First-principles data

| crystal | symmetry | functional | result |
|---|---|---|---|
| monoclinic Ca3Zn7Ga4 | C2/m | DFT-r2SCAN | imaginary part of the interband dielectric function at 0.5 eV 53; imaginary part of the interband dielectric function at 0.75 eV 46; imaginary part of the interband dielectric function at 1 eV 42; imaginary part of the interband dielectric function at 1.25 eV 41; imaginary part of the interband dielectric function at 1.5 eV 38; imaginary part of the interband dielectric function at 2 eV 24 |
| tetragonal Ca2SnBi4 | I4/mmm | r2SCAN+rVV10 | real part of the dielectric function at 633 nm -17; imaginary part of the dielectric constant at a wavelength of 633 nm 11 |